{"compound": "BaMgSbF", "space_group": "P4/nmm", "method": "DFT (r2SCAN)", "atomic volume [A^3/atom]": 26.1}
{"compound": "α-As2Te3", "space_group": "C2/m", "method": "phonons at Γ and the response to a field (r2SCAN+rVV10)", "εs (AMSET input)": 90.2, "effective polar-mode energy Epo [meV]": 16}
{"compound": "TiTa5C3", "space_group": "C2/m", "method": "r2SCAN, from the Fermi surface", "average plasma frequency ωp [eV]": 4.12}
{"compound": "MgBeGe2As4", "space_group": "I-42m", "method": "hybrid DFT (HSE06)", "largest principal value of the lattice thermal conductivity tensor at 300 K (HSE06, phonon BTE) [W/(m K)]": 27.01}
{"compound": "BeB2 (beryllium diboride)", "space_group": "Cmcm", "method": "DFT (r2SCAN)", "formation energy per atom [eV/atom]": -0.11, "lab value": "BeB2 (phase not stated): formation enthalpy -15.5 kcal/mol (298 K)"}
{"compound": "RbAu(SO4)2", "space_group": "P-1", "method": "HSE06+D3", "computed band gap [eV]": 3.61}
{"compound": "Ni2Mn3O8", "space_group": "C2/m", "system": "temperature: 300", "method": "Boltzmann equation in PET-OMat, on a structure that the potential relaxed and DFT didn't", "remark": "without scattering by spins", "κph,b (300 K, MLIP + BTE) [W/(m K)]": 25.99, "lattice thermal conductivity along the c axis at 300 K (BTE, MLIP) [W/(m K)]": 24.49}
{"compound": "CuHg2AlSe4", "space_group": "I-42m", "method": "r2SCAN+rVV10", "magnetic moment [μB per atom]": 0.00}
{"compound": "SrMg3Ga2", "space_group": "P6/mmm", "method": "r2SCAN, from the optical spectrum", "conduction-electron plasma energy [eV]": 5.39}
{"compound": "Ga2AlN3", "space_group": "Cmc2_1", "system": "temperature: 300, grain: 20, mass of: Al, mass: 69.7", "method": "Boltzmann equation in r2SCAN, with Al's mass set to 69.7", "κl,avg (300 K, BTE, r2SCAN, mass of one element modified) [W/(m K)]": 199.96, "r2SCAN Boltzmann-transport lattice thermal conductivity κl along the best-conducting direction at 300 K after mass substitution on one element [W/(m K)]": 210.16, "r2SCAN BTE phonon thermal conductivity κph in the direction of poorest heat conduction at 300 K, with one element assigned a different mass [W/(m K)]": 185.06, "lattice thermal conductivity anisotropy κ_max/κ_min at 300 K with one element's mass changed (BTE, r2SCAN)": 1.14, "isotopically pure average lattice thermal conductivity at 300 K (r2SCAN, BTE, one element's mass changed) [W/(m K)]": 239.13, "average frequency-normalised phonon broadening at 300 K from Boltzmann transport in r2SCAN with a modified mass for one element [%]": 0.21}
{"compound": "MnFeCo2", "space_group": "Fm-3m", "method": "DFT (r2SCAN)", "density ρ [g/cm3]": 8.26, "decomposition energy ΔEd (compound minus competing phases) [meV atom⁻¹]": 19, "crystal binding energy relative to isolated atoms [eV/atom]": 4.54, "density of states at the Fermi level [per eV per atom]": 0.39}
{"compound": "Mg2ZnO3", "space_group": "P-3m1", "method": "hybrid DFT (HSE06)", "largest principal value of the lattice thermal conductivity tensor at 300 K (HSE06, phonon BTE) [W/(m K)]": 13.74}
{"compound": "Sc5ZrN6", "space_group": "C2/m", "system": "(131) slab", "method": "DFT (r2SCAN)", "surface energy [J m⁻²]": 1.43}
{"compound": "SnP2S6", "space_group": "R3", "method": "a model fitted to full electron-phonon transport (PBEsol, on bands fitted to HSE06's, with spin-orbit coupling)", "remark": "not converged", "optimised power factor S²σ for hole doping (directional mean, model calibrated on full matrix elements) [μW/(cm K²)]": 9.0}
{"compound": "phoenicochroite (basic lead chromate)", "system": "(11-1) slab, spin polarisation off", "method": "DFT (r2SCAN)", "surface energy [J m⁻²]": 0.32}
{"compound": "Bi2MgO6 (magnesium bismuthate)", "space_group": "P4_2/mnm", "system": "(213) slab", "method": "DFT (r2SCAN)", "surface energy [J m⁻²]": 1.02}